Simulation summary

LiZn2ScO4 (I-42m) | evGW@r2SCAN | computed bandgap: 5.44 eV
Co₂Y₄Mg₃ (P2/m) | PBEsol+DMFT | largest lasting magnetic moment of any d shell in the paramagnetic regime: 0.212 μB | largest instantaneous d-shell moment m_inst: 1.409 μB | m*/m_band: 1.147
CuFe₄Sc₅ (P4/mmm) | DFT-PBEsol | atomic volume: 15.1 A^3/atom
WNa₄O₅ (I4) | DFT-PBEsol | electron effective mass m*: 4.17 m0
Pd2AuCuSn4 (P-3m1), on the lattice of Co2AuCuSn4 | LDA (VWN) | computed bandgap: 0.00 eV
C₄H₁₂Br₄FeP (F4̄3m), under 1.5 GPa | rVV10 | computed bandgap: 0.84 eV
CsHSb₂MoO₉ (P2₁/c), using the CsHP₂MoO₉ cell parameters | DFT-HSE06 | computed minimum direct band gap: 3.928 eV
C₁₈H₁₆N₂O₄ (P1̄), under 1.5 GPa | HSE06+D3(BJ) | computed minimum direct band gap: 3.465 eV | mh* (harmonic average over directions): 3.060 m0
SnPb₂S₂Te (P3̄m1) | DFT-r2SCAN (remark: doubtful) | mh* (harmonic average over directions): 0.106 m0
Sn₃ZrSe₈ (P3̄m1), [112̄0]–[0001] shear strain: +2.25% | DFT (LDA) (remark: doubtful: the gap is so narrow that the bands may be crossed or inverted) | computed minimum direct band gap: 0.225 eV
TlGdS₂ (R3̄m) | MS-B86bl | computed bandgap: 1.43 eV
PdSiSe₃ (C2/m), +2% strain along [100], no Poisson relaxation | r2SCAN+rVV10 | electron effective mass m*: 0.39 m0